Compound & Symmetry & Method & Result \\
\hline
Sr$_2$Pt$_4$ZnIn$_3$ & P$\bar{4}$m2 & r2SCAN & size of the Zn NMR quadrupolar coupling C$_Q$ 11.1 MHz; frequency of the uppermost Zn NQR line 3.32 MHz \\
CsMgCrF6 & P312 & r2SCAN+U & size of the Mg NMR quadrupolar coupling C$_Q$ 2.65 MHz; frequency of the uppermost Mg NQR line 0.796 MHz; V$_{zz}$ at the Cr nucleus 0.75 ×10²¹ V/m²; Cr quadrupolar asymmetry parameter η$_Q$ 0.00; size of the Cr NMR quadrupolar coupling C$_Q$ 2.72 MHz; frequency of the uppermost Cr NQR line 1.36 MHz \\
MgMnO$_3$ & Pnma & r2SCAN+U & size of the Mn NMR quadrupolar coupling C$_Q$ 12.5 MHz; frequency of the uppermost Mn NQR line 3.65 MHz \\
CrNbS$_4$ & P2/m & r2SCAN+rVV10 & size of the Nb NMR quadrupolar coupling C$_Q$ 39.3 MHz; frequency of the uppermost Nb NQR line 5.99 MHz \\
AlSO₂Cl₃ & P-1, #2 & r2SCAN+rVV10 & size of the S NMR quadrupolar coupling C$_Q$ 35.2 MHz; frequency of the uppermost S NQR line 17.6 MHz \\
LiSrRhF$_6$ & P312 & r2SCAN & size of the Sr NMR quadrupolar coupling C$_Q$ 37.4 MHz; frequency of the uppermost Sr NQR line 6.23 MHz; V$_{zz}$ at the Rh nucleus -0.42 ×10²¹ V/m²; Rh quadrupolar asymmetry parameter η$_Q$ 0.00; V$_{zz}$ at the F nucleus 13.6 ×10²¹ V/m²; F quadrupolar asymmetry parameter η$_Q$ 0.19 \\
La2BiF11 & Ibam & r2SCAN & size of the Bi NMR quadrupolar coupling C$_Q$ 143 MHz; frequency of the uppermost Bi NQR line 23.8 MHz \\
BaMg2AuGe & I4mm & r2SCAN & size of the Mg NMR quadrupolar coupling C$_Q$ 2.21 MHz; frequency of the uppermost Mg NQR line 0.606 MHz; V$_{zz}$ at the Ge nucleus 8.75 ×10²¹ V/m²; Ge quadrupolar asymmetry parameter η$_Q$ 0.00; size of the Ge NMR quadrupolar coupling C$_Q$ 41.5 MHz; frequency of the uppermost Ge NQR line 6.91 MHz \\
Ti$_4$C$_2$ON & P2/m & r2SCAN & size of the N NMR quadrupolar coupling C$_Q$ 0.164 MHz; frequency of the uppermost N NQR line 0.151 MHz \\
C$_{10}$H$_7$Cu$_3$I$_2$N$_2$S & C2/m & r2SCAN+rVV10 & size of the S NMR quadrupolar coupling C$_Q$ 28.0 MHz; frequency of the uppermost S NQR line 14.0 MHz \\
Rb2BaHg2Se4 & C2/m & r2SCAN+rVV10 & size of the Ba NMR quadrupolar coupling C$_Q$ 53.2 MHz; frequency of the uppermost Ba NQR line 26.7 MHz \\
RbAlBP2O8(OH) & P21/c & r2SCAN & size of the Al NMR quadrupolar coupling C$_Q$ 2.50 MHz; frequency of the uppermost Al NQR line 0.677 MHz; V$_{zz}$ at the H nucleus 4.33 ×10²¹ V/m²; H quadrupolar asymmetry parameter η$_Q$ 0.07; size of the H NMR quadrupolar coupling C$_Q$ 0.299 MHz; frequency of the uppermost H NQR line 0.230 MHz \\
Zr$_2$Mn$_3$Ru & P6$_3$/mmc & r2SCAN & size of the Mn NMR quadrupolar coupling C$_Q$ 18.6 MHz; frequency of the uppermost Mn NQR line 5.30 MHz; V$_{zz}$ at the Ru nucleus -1.62 ×10²¹ V/m²; Ru quadrupolar asymmetry parameter η$_Q$ 0.09; size of the Ru NMR quadrupolar coupling C$_Q$ 18.0 MHz; frequency of the uppermost Ru NQR line 5.39 MHz \\
InGaBi & P2$_1$/m & r2SCAN+rVV10 & size of the Ga NMR quadrupolar coupling C$_Q$ 16.3 MHz; frequency of the uppermost Ga NQR line 9.16 MHz; V$_{zz}$ at the Bi nucleus -31.0 ×10²¹ V/m²; Bi quadrupolar asymmetry parameter η$_Q$ 0.79; size of the Bi NMR quadrupolar coupling C$_Q$ 316 MHz; frequency of the uppermost Bi NQR line 50.0 MHz \\
K$_2$(OH)Br & P2$_1$/m & r2SCAN & size of the H NMR quadrupolar coupling C$_Q$ 0.316 MHz; frequency of the uppermost H NQR line 0.237 MHz; V$_{zz}$ at the Br nucleus -2.84 ×10²¹ V/m²; Br quadrupolar asymmetry parameter η$_Q$ 0.03; size of the Br NMR quadrupolar coupling C$_Q$ 21.2 MHz; frequency of the uppermost Br NQR line 10.6 MHz \\
CaIrZnGe & R3m & r2SCAN & size of the Zn NMR quadrupolar coupling C$_Q$ 25.7 MHz; frequency of the uppermost Zn NQR line 7.72 MHz; V$_{zz}$ at the Ge nucleus 14.8 ×10²¹ V/m²; Ge quadrupolar asymmetry parameter η$_Q$ 0.00; size of the Ge NMR quadrupolar coupling C$_Q$ 70.2 MHz; frequency of the uppermost Ge NQR line 11.7 MHz \\